With PBEsol, we obtain for Sc₂InSb in R3̄m (remark: without LO-TO splitting) a highest phonon wavenumber at q = 0 (without LO–TO splitting) of 234 1/cm.